First-principles data

rev-vdW-DF2 gives a 3-layer stack of GaSe in AbbA BccB CaaC stacking (sites lettered from the bottom, anions in capitals) (remark: not checked against measurements) a calculated bandgap of 1.15 eV.
scalar-relativistic r2SCAN predicts that a neutral Ru atom interacting with a neutral Ba atom in vacuum (lowest electronic state found) has an ε_HOMO(R = 1.4 Å) of -5.15 eV, an ε_HOMO(R = 1.5 Å) of -4.34 eV, an ε_HOMO(R = 1.6 Å) of -3.73 eV, an ε_HOMO(R = 1.8 Å) of -2.89 eV, an ε_HOMO(R = 2 Å) of -2.36 eV and an ε_HOMO(R = 2.2 Å) of -3.12 eV.
r2SCAN+rVV10 predicts that a surface Si atom (bonded to 4 O, and to C of the adsorbate; 1.5 Å below the adsorbate-free surface's top heavy atom) beside intact adsorbed pyrrole on SiO₂ (amorphous, dried, strained and exposed Si, free OH: 1.4/nm²) (coverage 0.69 per nm²) (remark: one small patch, and a learned potential made the glass; the surface is metastable, as it has a lower form) has a minimum Si–O bond length of 1.70 Å, a max. Si-O bond distance of 1.75 Å and a r(Si_surf–C_ads) of 2.05 Å.
r2SCAN meta-GGA predicts that O on N's site in β-Si3N4 in P63/m (on the N site with 3 Si neighbours at a mean 1.74 Å, net spin 1 μB at charge -2 and 0 μB at charge -3, in a metastable form at charge -2) (remark: it has rearranged away from the named sites; one charge is never the lowest (negative U); this method missed its lab check) has a (2-/3-) charge transition level above the VBM of 3.07 eV and a (2-/3-) charge transition level below the CBM of 1.92 eV.
rev-vdW-DF2 on r2SCAN+rVV10 geometries predicts that the reaction Si-O + H2 → Si-H + H-O of one molecule with one Si-O bond in phosphosilicate glass with one P to eight Si (modelled as Si32P4O74) (at one 1.63 Å bond picked as typical, with the attacked Si bonded to 4 O, and the leaving O to 2 Si at an angle of 130° to the bond) (remark: barely checked against measurements; the glass is a bond-switching model; probably about 0.2 eV too low, to judge by coupled cluster on molecules) has an energy of the transition state with respect to the separated reactants (free molecule and glass) of 2.56 eV and a transition-state energy above the molecule's lowest state beside the bond of 2.69 eV.
r2SCAN+rVV10 predicts that an unsupported 6-cation-layer Hf₀.₅Zr₀.₅O₂ (010) slab cleaved from the monoclinic P21/c phase (Hf and Zr in alternate planes, with 2 HF taken up on each face per 27 Å² cell) (remark: not checked against measurements) has a d_1,2 (cation layers numbered from the surface, mean of both surfaces) of 2.606 Å, a d_2,3 (cation layers numbered from the surface, mean of both surfaces) of 2.609 Å and a d_3,4 (cation layers numbered from the surface, mean of both surfaces) of 2.604 Å.
DFT-LDA predicts that Hf₀.₅Zr₀.₅O₂ in the tetragonal P42/nmc phase (clamped to the polar phase's (001) plane at +1% biaxial strain, in its own lowest orientation, one quasi-random Hf16Zr16O64 cell) (remark: not checked against measurements) has a shortest lattice parameter of the pseudocubic cell of 4.988 Å, an intermediate pseudocubic lattice parameter of 5.047 Å and a pseudocubic long-axis length of 5.250 Å.
DFT (PBEsol) predicts that Ge-doped antipolar orthorhombic Pbca Hf₀.₅Zr₀.₅O₂ with 6.25% of the cation sites occupied by Ge (clamped to the polar phase's (111) plane at +2% biaxial strain, in its own lowest orientation, one quasi-random Hf15Zr15Ge2O64 cell) (remark: not checked against measurements) has a shortest lattice parameter of the pseudocubic cell of 5.053 Å, an intermediate pseudocubic lattice parameter of 5.074 Å and a pseudocubic long-axis length of 5.266 Å.
rev-vdW-DF2 gives Mo(NtBu)2(NMe2)2 adsorbed on Ru(0001), with a quarter layer of O in hcp hollows (2×2) (coverage 0.57 per nm², intact) a shortest adsorbate–surface Mo–Ru distance of 2.65 Å.
RPBE ΔSCF on r2SCAN+rVV10 geometries gives a Si atom (in C3H9Si; bonded to 3 C, and to Ta of the surface) of reacted SiMe3Cl (split into C3H9Si (on Ta) and Cl (on Ta)) on distorted form of the adsorbate-free c-TaN(100) surface (coverage 0.65 per nm²) (remark: its lab check passed, but had no case like this; the thin slab distorts; the surface is metastable, as it has a lower form; the slab is probably too thin, so it may be 0.4 eV off; other products may be lower) a binding energy of the Si 2p3/2 photoemission line (zero at the Fermi level, calibrated using one measured line) of 99.43 eV.
r2SCAN meta-GGA predicts that an O atom (bonded to 1 In and 3 Zn; 3.59 Å from the defect) at an O vacancy holding one H (charge +1; as H on metal; the missing O was bonded to 3 In and 1 Zn; nearest metals Zn at 1.6 Å, In at 2.1 Å, In at 2.6 Å, Zn at 3.0 Å and In at 3.0 Å) in amorphous indium gallium zinc oxide with an atomic ratio of In:Ga:Zn = 5:1:3 (remark: such values missed their lab check; a learned potential made the glass) has a ¹⁷O QCC (C_Q) of 2.87 MHz and a quadrupolar asymmetry parameter ηQ of 0.74.
HISS gives H_i in a-In-Ga-Zn-O (In:Ga:Zn = 3:1:2) (168-atom sample no. 1) (remark: a learned potential made the glass; not checked against measurements) a level depth EC − ε(+1/-1) with each charge at its own most stable site (charge -1 limited to the hydride form) of -0.68 eV and an energy separation EC − ET for the +1/-1 transition between the lowest-energy sites of the two charge states of -0.68 eV.
HSE06 on r2SCAN geometries gives a Ga atom (bonded to 4 O at 1.79 to 1.86 Å) in amorphous In-Ga-Zn oxide (In:Ga:Zn = 1:4:1) (defect-free, quenched sample 2) (remark: such values missed their lab check; a learned potential made the glass; the sign means little, as η is near 1) a ⁷¹Ga quadrupolar coupling constant C_Q of -18.4 MHz.
RPBE//r2SCAN+rVV10 gives the reaction SiHCl3(g) → SiHCl2* + Cl* (dissociative adsorption) at the two atoms of one dimer (bare Si and bare Si) on Si(001)-(2×1):H with one Ga atom immediately below the reaction site, which is itself not part of the H coverage (2.36 nm² cell) (remark: r2SCAN+rVV10 missed its lab check on barriers) an activation energy with respect to the adsorbed reactant of 0.46 eV, an apparent activation energy (TS relative to the separated reactants) of 0.73 eV, a barrier for the reverse reaction of 1.79 eV and a ΔE‡_overall, largest rise from any state to a subsequent one of 0.73 eV.
LAK on r2SCAN geometries gives an O atom (bonded to 2 Ga and 1 Zn; 2.50 Å from the defect) at interstitial H (charge +1; as a hydroxyl; nearest metals In at 2.6 Å, Zn at 2.7 Å, Zn at 2.7 Å, Zn at 2.7 Å and Ga at 3.3 Å) in InGaZnO₄ in a low-density amorphous state at 5.24 g/cm³ (remark: such values missed their lab check; a learned potential made the glass) a ¹⁷O QCC (C_Q) of 4.32 MHz.
LAK on r2SCAN geometries gives an O atom (bonded to 3 In; 2.54 Å from the defect) at an O vacancy holding one H (charge -1; as H on metal; the missing O was bonded to 4 In; nearest metals Ga at 1.6 Å, In at 2.2 Å, In at 2.3 Å, In at 2.6 Å and In at 3.7 Å) in non-crystalline In-Ga oxide of metal composition In:Ga = 3:1 (remark: such values missed their lab check; a learned potential made the glass; it may ionize in a larger cell; metals trap two of the electrons, and in HSE06 such forms are almost never as stable as charge +1) a ¹⁷O QCC (C_Q) of 4.61 MHz.